DFT results

Formula	Space group	Method	Result
hexagonal Cs3Mo2O7Br	No. 194	DFT (r2SCAN)	n(Br 4p) per atom summed over filled states 5.8; centre of gravity of the occupied Br 4p states with respect to the top of the valence band -0.09 eV
orthorhombic In3VO7	No. 63	DFT (r2SCAN)	n(In 5s) per atom summed over filled states 0.6; centre of gravity of the occupied In 5s states with respect to the top of the valence band -4.63 eV; n(In 5p) per atom summed over filled states 0.7; centre of gravity of the occupied In 5p states with respect to the top of the valence band -2.96 eV; n(V 3d) per atom summed over filled states 2.8; centre of gravity of the occupied V 3d states with respect to the top of the valence band -3.85 eV
Pd8Cu2Sn	C2/m	DFT (r2SCAN)	n(Sn 5p) per atom summed over filled states 2.4; normalized first moment of the occupied Sn 5p projected density of states about E_F -4.23 eV
HfPdSb	Pnma	DFT (r2SCAN)	n(Sb 5p) per atom summed over filled states 3.6; normalized first moment of the occupied Sb 5p projected density of states about E_F -4.58 eV